Simulation summary

1. CuRh₂N₂Cl₂ [R3m], neutral Cu_{Rh} center (site 2 of 2), 28 atoms per supercell: AM05 electronic DOS in a window of about ±0.4 eV centered on the Fermi energy 0.504 states/eV per atom
2. SnHfNb2S8 [P3m1], neutral S vacancy (site 8 of 8), 48-atom cell: r2SCAN+D3(BJ) electronic DOS in a window of about ±0.4 eV centered on the Fermi energy 0.334 states/eV per atom
3. rock-salt TiC [Fm-3m]: PBE electronic DOS in a window of about ±0.4 eV centered on the Fermi energy 0.151 states/eV per atom
4. RuZrTiN₃ [P3m1], S_{N} center (next to 3 Ru and 3 Ti), 8.33% S doping: PBEsol electronic DOS in a window of about ±0.4 eV centered on the Fermi energy 0.334 states/eV per atom
5. Ta₂GaC MAX phase [P6₃/mmc], N_{C} center, site fraction 1/8: PBEsol electronic DOS in a window of about ±0.4 eV centered on the Fermi energy 0.360 states/eV per atom
6. ReO₃ [P6₃22], Ta_{Re} center, 1-in-6 doping, with +1.5% equibiaxial strain parallel to (0001): PBEsol electronic DOS in a window of about ±0.4 eV centered on the Fermi energy 0.251 states/eV per atom
7. ThCu₂Si₂ [I4/mmm], neutral Cu_{Si} center, 25 atoms per supercell: r²SCAN electronic DOS in a window of about ±0.4 eV centered on the Fermi energy 0.270 states/eV per atom
8. SrAg4SbBi [R3m], Mg substituting for Ag (next to 9 Ag, 1 Bi, 3 Sb and 1 Sr), 1 in 16: PBEsol electronic DOS in a window of about ±0.4 eV centered on the Fermi energy 0.199 states/eV per atom
9. IrPd₂Ni₅Si₈ [Pm]: PBEsol electronic DOS in a window of about ±0.4 eV centered on the Fermi energy 0.306 states/eV per atom
10. CaBe₂Ge₂ [Cmme], Al_{Be} center (4-fold site), site fraction 1/12: PBE electronic DOS in a window of about ±0.4 eV centered on the Fermi energy 0.145 states/eV per atom
11. TiMoN₂ [P3m1], neutral Vac_{N} center (site 2 of 4), 32 atoms per supercell: r²SCAN electronic DOS in a window of about ±0.4 eV centered on the Fermi energy 0.553 states/eV per atom
12. PdNi [C2/m], neutral Vac_{Pd} center (next to 10 Ni and 2 Pd), 24 atoms per supercell: PBEsol electronic DOS in a window of about ±0.4 eV centered on the Fermi energy 1.455 states/eV per atom, electron spin polarization in an energy window around EF -57.26 %, total magnetization of the cell 12.23 μB, largest local spin magnetic moment μ_spin 0.862 μB
13. BaReO₃ [Pm-3m]: r²SCAN electronic DOS in a window of about ±0.4 eV centered on the Fermi energy 0.564 states/eV per atom
14. W₂As₃ [C2/m], Si_{As} center (site 2 of 3), 8.33% Si doping: PBE electronic DOS in a window of about ±0.4 eV centered on the Fermi energy 0.412 states/eV per atom
15. FeIn₂S₄ [I4₁/amd]: rSCAN electronic DOS in a window of about ±0.4 eV centered on the Fermi energy 0.328 states/eV per atom, electron spin polarization in an energy window around EF -99.93 %, largest local spin magnetic moment μ_spin 3.424 μB
16. L10 PdPt, neutral Pt_{Pd} center, 32 atoms per supercell: optB86b-vdW (remark: doubtful) electronic DOS in a window of about ±0.4 eV centered on the Fermi energy 1.548 states/eV per atom
17. KCo₂In₉ [P6/mmm], neutral Vac_{In} center (2-fold site), 24 atoms per supercell: r²SCAN electronic DOS in a window of about ±0.4 eV centered on the Fermi energy 0.512 states/eV per atom
18. Hf2Ni2Al [P4/mbm]: BLYP electronic DOS in a window of about ±0.4 eV centered on the Fermi energy 0.623 states/eV per atom
19. rock-salt NbC, neutral Vac_{Nb} center, 54 atoms per supercell: PBE electronic DOS in a window of about ±0.4 eV centered on the Fermi energy 0.339 states/eV per atom
20. Ni3Sn-type ZrNi₃, neutral Vac_{Ni} center, 24 atoms per supercell: LDA electronic DOS in a window of about ±0.4 eV centered on the Fermi energy 0.409 states/eV per atom
21. Mg₂ZnCuO₄ [Pm]: RPBE electronic DOS in a window of about ±0.4 eV centered on the Fermi energy 0.349 states/eV per atom, electron spin polarization in an energy window around EF -62.67 %, largest local spin magnetic moment μ_spin 0.575 μB
22. Ti [Fm-3m]: WC electronic DOS in a window of about ±0.4 eV centered on the Fermi energy 1.633 states/eV per atom
23. CoNiSi4 [Imma], neutral Si vacancy (next to 1 Co and 3 Ni), 24-atom cell: r²SCAN electronic DOS in a window of about ±0.4 eV centered on the Fermi energy 0.304 states/eV per atom
24. ZrTiTe₄, Nb_{Zr} center in a sheet, 25% Nb doping: PBE electronic DOS in a window of about ±0.4 eV centered on the Fermi energy 0.489 states/eV per atom